crystal  symmetry  case  experimental value  theory  remark  ionization potential [eV]
cubic indium monophosphide(110) surface  F-43m  18.7 Å thick film  ionisation energy = 5.77 eV (single crystal, (110) face, 1x1 surface)  DFT-r2SCAN  -  5.40
ordered InTe0.5S0.5  -  Se_S center in a sheet, sublattice concentration 1/9  -  N12  doubtful  5.50